Computed values

Task: estimate the r2SCAN+SOC result for hole carriers in rhombohedral Na8SnSi6O18 (R-3m) (remark: The holes are so heavy that they may hop rather than move in bands, which the calculation assumes).
Answer: absolute Seebeck coefficient S(T = 600 K) at doping level N = 1e+18 cm⁻³ 859 μV K⁻¹, absolute Seebeck coefficient S(T = 600 K) at doping level N = 1e+19 cm⁻³ 661 μV K⁻¹, absolute Seebeck coefficient S(T = 600 K) at doping level N = 1e+20 cm⁻³ 462 μV K⁻¹ and absolute Seebeck coefficient S(T = 600 K) at doping level N = 1e+21 cm⁻³ 264 μV K⁻¹

Q: What does DFT-r2SCAN give for tetragonal BaSrZn2F8 (I-4)?
A: The ion-clamped dielectric constant is 2.23, the phonon contribution to the static permittivity is 9.10, the refractive index is 1.49, the birefringence Δn is 0.002, the reflectance R (hν < Eg) is 0.039 and the optical polarizability is 12.9 Å³ per formula unit.

Q: What does r2SCAN+U give for perovskite sodium iron trifluoride (remark: without LO-TO splitting)?
A: The maximum zone-center phonon frequency (no LO-TO splitting) is 494 1/cm.

Task: estimate the r2SCAN+U and HSE06 result for rhombohedral YBiFe2O6 (R3) (remark: signs depend on the cell's orientation).
Answer: piezo constant e11 0.46 C/m², piezo constant e14 -0.19 C/m², piezo constant e15 1.14 C/m², piezo constant e22 0.25 C/m², piezo constant e31 1.40 C/m² and piezo constant e33 2.79 C/m²